At the TM level, S substituting for P (site 2 of 5) in In6AlP5Sb2 [R3m] (20% S) (remark: doubtful) shows a net magnetic moment of the simulation cell (spin only) of 0.120 Bohr magnetons and a largest atomic spin magnetic moment of 0.028 Bohr magnetons.

At the r2SCAN level, a (010)-oriented intermetallic Ti4TaMn surface [#12] (film 8.9 angstroms in thickness) shows a mean nearest-neighbour distance of 2.479 Å, an extent of the slab's atomic coordinates along the surface normal of 6.891 Å and a shortest interatomic distance of 2.375 Å.

At the HSE06 level, hafnium niobium germanide (HfNb2Ge) [#63] (remark: doubtful: it includes the strain energy of another functional's geometry) shows a ΔHf of -0.53 eV atom⁻¹.

According to PBEsol, neutral calcium on the arsenic site in Ca3AsP2 [#189] (36-atom simulation cell, with respect to the elemental phases) (remark: doubtful: the cell isn't fully relaxed) has an energy of formation of 3.73 eV.